Compound, Space group, System, Method, Remark, net spin moment [μB per atom]
(11-20)-oriented Mn3Co3Si2 surface, "R3m, no. 160", film 7.9 angstroms in thickness, HSE06, -, 1.88
Ba3Hf2MnO9, "P-3m1, no. 164", -, LDA+U, -, 0.20
NiWO4, P21/c, "(010) surface, 7.0 Å film", vdW-DF-cx, -, 0.33
VHf2Se2S4, "C2/m, no. 12", -, r2SCAN, -, 0.12
NpPt, Cmcm, "(010) surface, 5.1 Å film", PBEsol, -, 2.10
FeRu2Ni2Cu, C2, -, PBEsol, not the ground state, 0.26
(010)-oriented Cu2V2O7 surface, "Fdd2, no. 43", film 10.2 angstroms in thickness, HISS, not the ground state, 0.18
(110)-oriented RuIr4Co3 surface, "P4/mmm, no. 123", film 3.7 angstroms in thickness, r2SCAN, -, 1.22
K2CuO2, "I4/mmm, no. 139", -, r2SCAN, -, 0.20
Ta2WMn, Fm-3m, "(110) surface, 6.6 Å film", r2SCAN, doubtful, 0.53
(110)-oriented CrPd4Au4 surface, "I4/mmm, no. 139", film 11.9 angstroms in thickness, HSE06, not the ground state, 0.44
(101)-oriented Fe5Al4Si surface, "P4/mmm, no. 123", film 11.0 angstroms in thickness, PBEsol, -, 0.44